Simulation summary

| compound | space group | case | functional | remark | result |
|---|---|---|---|---|---|
| clean amorphous InGaZnO4 | - | N atom (in C6H18N3Si; bonded to 2 C and Si, and to Zn of the surface) of reacted SiH(NMe2)3 (split into C6H18N3Si (on O and Zn) and H (on Ga)), surface concentration Γ = 0.86 nm⁻² | PBEsol ΔSCF on r²SCAN+rVV10 geometries | its lab check passed, but had no case like this; one small patch, and a learned potential made the glass; other products may be lower | N 1s BE (vs. E_vac of the adsorbate-free surface, one-point calibration to experiment) 405.32 eV |
| Mo at the Σ5 [001] symmetric tilt grain boundary with (210) boundary plane in fcc Rh | - | substitutional (Rh replaced), solute loading 6.19 atoms per nm² | LAK + Landauer transport | the same calculation in r2SCAN missed its lab check on pure metals' clean boundaries; may not be converged | solute contribution to the specific grain boundary resistance 0.355 fΩ m²; specific resistance 0.656 fΩ m²; 1 − T̄ (T̄ = mean electron transmission probability) 60.9 %; Landauer conductance per unit cross-sectional area 0.9283 ×10¹⁵ S/m² |
| beta-Si3N4 | P63/m | interstitial Si, charge +2, C1 symmetry, atom: the defect's Si, with 4 N as neighbours | RPBE at r²SCAN's lattice | - | highest single-atom vibrational wavenumber with all other atoms frozen 273 cm⁻¹ |
| MeOH adsorbed on α-cristobalite SiO2(101) with 4.9 single silanols per nm² | - | coverage 0.61 per nm², intact | ωB97M-V//r²SCAN+rVV10 | the same calculation in r2SCAN+rVV10 missed its lab check | binding energy to the surface (negative if bound) -0.76 eV |
| the reaction Ru(Me-amd)2* → Ru(Me-amd)* + Me-amd* on Al-terminated RuAl(100) | - | Me-amd: N,N'-dimethylacetamidinate | r²SCAN+rVV10//rev-vdW-DF2 | the same calculation in rev-vdW-DF2 missed its lab check; the saddle has no imaginary mode on a rigid slab; the saddle is mainly another motion than the bond's breaking | activation energy from the adsorbed reactant 1.54 eV |
| gaseous Si(iPr)F2⁺ | - | singlet, cation of: difluoro(isopropyl)silicon | ωB97X-D3(BJ) | - | zero-point vibrational energy (ZPVE) 2.741 eV |
| gas-phase reaction ScCp2(nPr) → ScCp2 + nPr | - | - | a collision-limit estimate on PBE0-D3(BJ) | not checked against measurements | log10 of an upper bound on the high-pressure rate constant in s⁻¹ at 200 °C -5.3; log10 of an upper bound on the high-pressure rate constant in s⁻¹ at 300 °C -0.8; log10 of an upper bound on the high-pressure rate constant in s⁻¹ at 400 °C 2.4 |
| an isolated pair of neutral Ge and Lu atoms | - | lowest electronic state found, relative to the separate atoms | scalar-relativistic LDA | not checked against measurements | interatomic potential energy U(r) at r = 0.8 Å 452.5 eV; interatomic potential energy U(r) at r = 0.9 Å 273.9 eV; interatomic potential energy U(r) at r = 1 Å 170.7 eV; interatomic potential energy U(r) at r = 1.1 Å 107.5 eV; interatomic potential energy U(r) at r = 1.2 Å 67.79 eV; interatomic potential energy U(r) at r = 1.3 Å 42.79 eV |